DFT results

When SiWO5 (Pm, no. 6) (biaxial ε∥ = +1.5%, (001) plane) is calculated with GGA-PBEsol (remark: doubtful), the hole effective mass (harmonic mean over directions) is 3.522 mₑ.
We ran GGA-PBEsol on Pb5SSe2Te2 (R3m, no. 160) (remark: doubtful) and found that its hole effective mass (harmonic mean over directions) is 0.111 mₑ.